Computed values

When the $\mathrm{Si_{Al}}$-$\mathrm{Mg_{Al}}$ associate in theta-Al$_2$O$_3$ (charge +1, spin 1/2, on the Al site with 4 O at a mean 1.77 Å and the Al site with 6 O at a mean 1.93 Å, about C1 symmetry, nucleus: O with 2 Al at 1.83 to 1.96 Å and 1 Mg at 2.12 Å, with the most spin) is calculated with DD-PBE0 on HSE06 geometries (remark: HSE06, which gave the structure, may spread the hole too far), the isotropic ¹⁷O hyperfine coupling a is -57.9 MHz, the axial ¹⁷O hyperfine coupling b (A∥ = a + 2b) is -129 MHz, the quadrupole coupling eQVzz/h of ¹⁷O is -15.0 MHz and the net spin on the atom (in its Voronoi cell) is 0.863 electrons. When Ca on Ga's site next to a vacancy of Ga in beta-Ga2O3 [C2/m] (charge -1, spin 1/2, on the Ga site with 4 O at a mean 1.84 Å and the Ga site with 6 O at a mean 2.00 Å, about C1 symmetry, nucleus: O with 1 O at 1.30 Å, 1 Ga at 2.18 Å and 1 Ca at 2.37 Å, with the most spin) is calculated with HSE06, the isotropic ¹⁷O hyperfine coupling a is -47.3 MHz, the axial ¹⁷O hyperfine coupling b (A∥ = a + 2b) is -85.8 MHz, the net spin on the atom (in its Voronoi cell) is 0.493 electrons, the net s spin on the atom (in its PAW sphere) is 0.009 electrons and the net p spin on the atom (in its PAW sphere) is 0.404 electrons. We ran HSE06 on La on Zr's site next to interstitial H in monoclinic ZrO2 [P21/c] (charge -1, spin 1/2, about C1 symmetry, nucleus: O with 3 Zr at 2.13 to 2.21 Å and 1 La at 2.43 Å, 2.2 Å from the atom with the most spin) (remark: this charge is never the stable one) and found that its isotropic ¹⁷O hyperfine coupling a is -1.50 MHz, its axial ¹⁷O hyperfine coupling b (A∥ = a + 2b) is -3.74 MHz, its quadrupole coupling eQVzz/h of ¹⁷O is 0.98 MHz, its field-gradient asymmetry η is 0.53, its net spin on the atom (in its Voronoi cell) is 0.049 electrons and its net p spin on the atom (in its PAW sphere) is 0.009 electrons. When the $\mathrm{La_{Hf}}$-$\mathrm{F_{O}}$ associate in HfZrO$_4$ (hafnium zirconium oxide) [Pc, No. 7] (polar orthorhombic phase, Hf and Zr in alternate (001) planes, charge +1, spin 1/2, on the O site with 1 Hf and 2 Zr at a mean 2.11 Å, about C1 symmetry, nucleus: O with 1 O at 2.07 Å, 2 Hf at 2.20 to 2.25 Å and 2 Zr at 2.21 to 2.35 Å, 2.07 Å from the atom with the most spin) is calculated with DD-PBE0 on HSE06 geometries (remark: a lower, rearranged state exists), the isotropic ¹⁷O hyperfine coupling a is -67.6 MHz, the axial ¹⁷O hyperfine coupling b (A∥ = a + 2b) is -66.4 MHz, the quadrupole coupling eQVzz/h of ¹⁷O is -6.38 MHz and the net spin on the atom (in its Voronoi cell) is 0.405 electrons. We ran HSE06 on the $\mathrm{Cd_{Hf}}$ defect in monoclinic HfO$_2$ (charge -1, spin 1/2, about C1 symmetry, nucleus: O with 3 Hf at 2.07 to 2.15 Å, 2.39 Å from the atom with the most spin) (remark: this charge is never the stable one) and found that its isotropic ¹⁷O hyperfine coupling a is -32.1 MHz, its axial ¹⁷O hyperfine coupling b (A∥ = a + 2b) is -30.9 MHz, its quadrupole coupling eQVzz/h of ¹⁷O is -2.49 MHz, its field-gradient asymmetry η is 0.47, its net spin on the atom (in its Voronoi cell) is 0.184 electrons and its net s spin on the atom (in its PAW sphere) is 0.005 electrons. When the $\mathrm{H_{i}}$-$\mathrm{Y_{Hf}}$ associate in hafnon (HfSiO$_4$) (charge -1, spin 1/2, about C1 symmetry, nucleus: O with 1 Si at 1.63 Å, 1 Hf at 2.09 Å and 1 Y at 2.41 Å, 1.9 Å from the atom with the most spin) is calculated with HSE06 (remark: this charge is never the stable one), the isotropic ¹⁷O hyperfine coupling a is -59.4 MHz, the axial ¹⁷O hyperfine coupling b (A∥ = a + 2b) is -24.0 MHz, the quadrupole coupling eQVzz/h of ¹⁷O is -3.25 MHz, the field-gradient asymmetry η is 0.28, the net spin on the atom (in its Voronoi cell) is 0.136 electrons and the net s spin on the atom (in its PAW sphere) is 0.008 electrons.